Computed values

Crystal & Case & Theory & Remark & Result \\
\hline
Rh(CH₂CHCH₂)/Rh(111) & - & optB88-vdW//rev-vdW-DF2 & the same calculation in rev-vdW-DF2 missed its lab check & energy of formation from Rh(s), CH₄(g) and H₂(g) 2.99 eV \\
RuCp adsorbed on Ru(10-11) & - & r2SCAN+rVV10//rev-vdW-DF2 & the same calculation in rev-vdW-DF2 missed its lab check & energy of formation from Ru(s), CH₄(g) and H₂(g) 4.79 eV \\
adsorbed SiHOH on the Ru/Si-terminated (110) surface of CsCl-type RuSi & - & RPBE//rev-vdW-DF2 & the same calculation in rev-vdW-DF2 missed its lab check & formation energy referenced to gas-phase H₂O, SiH₄ and H₂ -1.06 eV \\
SiClN(CH₃)₂ on Ni/Si-terminated NiSi(111) & - & RPBE//rev-vdW-DF2 & the same calculation in rev-vdW-DF2 missed its lab check; the surface itself rearranges & formation energy referenced to gas-phase CH₄, NH₃, SiH₄, HCl and H₂ 0.84 eV \\
(O₂)_i in a-InZnO (In:Zn = 1:1) & at a site beside a void where it rests at charge 0 as a triplet O2 molecule, with O bonded to In at 2.60 Å, and O bonded to Zn at 2.29 Å, Zn at 2.40 Å, Fermi level at the conduction band minimum, against O2 gas & DD-PBE0 & a learned potential made the glass; not checked against measurements, and a related check on crystals missed; without dispersion; one site in one model; includes a lasting rearrangement of the glass & defect formation energy, q = -1 0.75 eV \\
Co(PF₃)₄ surface species on a CoSi₂(111) slab with silicon termination & - & r2SCAN+rVV10//rev-vdW-DF2 & the same calculation in rev-vdW-DF2 missed its lab check; the surface itself rearranges & formation energy referenced to solid Co and gas-phase HF, PH₃ and H₂ -8.24 eV \\
Cl_O defect in a-In-Ga-O (In/Ga = 1/5) & O site with original O–Ga bond lengths of 1.89, 1.93, 2.06 and 2.28 Å, EF at the CBM, referenced to ½Cl₂ and ½O₂ & HISS & a learned potential made the glass; not checked against measurements; one site in one model; includes a lasting rearrangement of the glass & defect formation energy, q = -1 3.18 eV \\
an O vacancy near the interface of monoclinic HfO2(001) on amorphous SiO2 & 0.5 Å into the monoclinic HfO2 from interface 2, at a site bonded to 2 Hf + 1 Si, Fermi level at the VBM of monoclinic HfO2, against O2 molecules & HISS & one site in one model; not checked against measurements & formation energy (q = 0) 6.46 eV; formation energy (q = -1) 12.34 eV; formation energy (q = -2) 18.83 eV \\
water interstitial (H2O or 2 OH) in amorphous In-Ga-Zn oxide of atomic ratio In:Ga:Zn = 2:1:3 & at a site beside a void where it rests at charge 0 as two hydroxyls, with O bonded to Zn at 2.08 Å, In at 2.20 Å, In at 2.30 Å, and O bonded to Zn at 2.00 Å, Zn at 2.01 Å, Zn at 2.31 Å, Fermi level at the conduction band minimum, against water vapour & HISS & a learned potential made the glass; not checked against measurements, and a related check on crystals missed; without dispersion; one site in one model; includes a lasting rearrangement of the glass & defect formation energy, q = 0 -1.11 eV \\
COOH/Mo(111) & - & r2SCAN+rVV10//rev-vdW-DF2 & the same calculation in rev-vdW-DF2 missed its lab check & formation energy referenced to gas-phase H₂O, CH₄ and H₂ 0.54 eV \\
interstitial H near the interface of amorphous SiO2 on amorphous InGaZnO4 (model 2) & 0.2 Å into the amorphous InGaZnO4 from interface 1, bonded to 1 O at charge +1, bonded to 1 In + 1 Zn at charge -1, Fermi level at the VBM of amorphous InGaZnO4, against H2 molecules & HSE06 & one site in one model; not checked against measurements & formation energy (q = -1) 3.29 eV \\
AlH(CH3)2F adsorbed on Al/Ir-terminated IrAl(110) & - & RPBE//rev-vdW-DF2 & the same calculation in rev-vdW-DF2 missed its lab check; a bond is so stretched that an adsorbate may be little more than its pieces; some starts fell apart, so it may be short-lived & formation energy referenced to solid Al and gas-phase CH₄, HF and H₂ -1.48 eV \\
Cu(CF3C(O)CC(CF3)O)(cod) adsorbed on Al-terminated θ-CuAl2(001) & cod: 1,5-cyclooctadiene & RPBE//rev-vdW-DF2 & the same calculation in rev-vdW-DF2 missed its lab check; some starts fell apart, so it may be short-lived & E_f [Cu(s)/CH₄(g)/H₂O(g)/HF(g)/H₂(g) references] 20.78 eV \\
interstitial hydrogen near the interface between amorphous HfO₂ and the underlying amorphous Al₂O₃ & site in a-Al₂O₃ at 0.8 Å from interface no. 2, bound to 1 O in the +1 state and to 2 Hf in the -1 state, Fermi energy at the a-HfO₂ valence band edge, vs. H₂ molecules & HISS & one site in one model; its depth differs with its charge; not checked against measurements & formation energy (q = +1) -3.50 eV \\
hydrogen interstitial (H_i) in a-In-Ga-Zn-O with In:Ga:Zn = 3:2:1 & site mean, EF set to the CBM, μ = ½E(H₂) & DD-PBE0 & a learned potential made the glass; not checked against measurements; some of its traps are shallow in r2SCAN, and may ionise in a larger cell & defect formation energy, q = -1 0.39 eV \\
F interstitial in amorphous In-Zn-O (In:Zn = 1:5) & fluoride bridging three Zn atoms when the charge is -1, Zn–F bonds 1.99 Å, 2.01 Å and 2.17 Å long, EF at the conduction band bottom, F chemical potential taken from ½F₂ & HSE06 & a learned potential made the glass; not checked against measurements; one site in one model; includes a lasting rearrangement of the glass & defect formation energy, q = -1 -3.44 eV \\
interstitial O in amorphous Ga-Zn oxide (Ga:Zn = 5:1) & at a site where it rests at charge 0 as a peroxide ion, with O bonded to Ga at 1.94 Å, Ga at 2.27 Å, and O bonded to Ga at 1.92 Å, Zn at 2.25 Å, Ga at 2.32 Å, Fermi level at the conduction band minimum, against ½O2 & HSE06 & a learned potential made the glass; not checked against measurements, and a related check on crystals missed; a single hole may be bound too weakly; one site in one model & defect formation energy, q = -1 -0.47 eV \\
Ta(CH₃NCH₂)_ad on N-term. ε-TaN(101̄1) & - & optB88-vdW//rev-vdW-DF2 & the same calculation in rev-vdW-DF2 missed its lab check & formation energy referenced to solid Ta and gas-phase CH₄, NH₃ and H₂ 1.05 eV \\
cyclo[CCCCHCHCH] adsorbed on Si/Ti-terminated C54-TiSi2(131) (axes a < b < c) & - & rev-vdW-DF2 & this method missed its lab check & formation energy relative to CH₄(g) and H₂(g) 6.66 eV \\
CH₂/W(110) & - & optB88-vdW//rev-vdW-DF2 & the same calculation in rev-vdW-DF2 missed its lab check & formation energy relative to CH₄(g) and H₂(g) 0.13 eV \\
Co(EtCp) adsorbed on Al/Co-terminated CoAl(110) & - & RPBE//rev-vdW-DF2 & the same calculation in rev-vdW-DF2 missed its lab check & energy of formation from Co(s), CH₄(g) and H₂(g) 7.56 eV \\
Ir(cyclo[C(CH2)CHCHCHCH])(chd) adsorbed on Ir(211) & chd: 1,3-cyclohexadiene & r2SCAN+rVV10//rev-vdW-DF2 & the same calculation in rev-vdW-DF2 missed its lab check; a pose with a barely broken bond is lower; some starts fell apart, so it may be short-lived & energy of formation from Ir(s), CH₄(g) and H₂(g) 9.16 eV \\
CHC adsorbed on Al-terminated Al3Ta(110) & - & r2SCAN+rVV10//rev-vdW-DF2 & the same calculation in rev-vdW-DF2 missed its lab check & formation energy relative to CH₄(g) and H₂(g) 3.60 eV \\
peroxide O-O bond arising from self-trapping of holes (net charge +2) in amorphous In-Ga-Zn-O with [In]:[Ga]:[Zn] = 1:4:1 & in the few-Å vicinity of a VBM O atom, initially threefold coordinated (Ga 1.83 Å, Ga 1.84 Å, Zn 1.96 Å), electron chemical potential at the CBM, w.r.t. the pristine film & HISS & a learned potential made the glass; not checked against measurements, and a related check on crystals missed; one site in one model & defect formation energy, q = +2 4.62 eV \\